Within vdW-DF2, a Li_Zn center (site 4 of 6) in Zn6S3Se2Te (space group P3m1) (1 in every 18 substituted) (remark: doubtful) is found to have a total magnetic moment per cell of 0.072 μB and a maximum local spin moment of 0.017 μB.